First-principles data

ScCu4Al (F-43m) was studied in r2SCAN, where its shortest Cu–Cu distance equals 2.43 angstrom, its nearest-neighbour bond length d(Cu–Al) equals 2.86 angstrom and its nearest-neighbour bond length d(Sc–Cu) equals 2.86 angstrom.
Within r2SCAN+rVV10, trigonal Ra2OBrF (P3m1, No. 156) is found to have a nearest-neighbour bond length d(Ra–O) of 2.52 angstrom, a nearest-neighbour bond length d(Ra–F) of 2.65 angstrom and a nearest-neighbour bond length d(Ra–Br) of 3.47 angstrom.
orthorhombic CrPd4Au3 (Pmma, No. 51) was studied in r2SCAN, where its nearest-neighbour bond length d(Cr–Pd) equals 2.77 angstrom and its nearest-neighbour bond length d(Pd–Au) equals 2.78 angstrom.
orthorhombic La3Bi2Sb (Immm, No. 71) was studied in r2SCAN+rVV10, where its nearest-neighbour bond length d(La–Sb) equals 3.27 angstrom and its nearest-neighbour bond length d(La–Bi) equals 3.30 angstrom.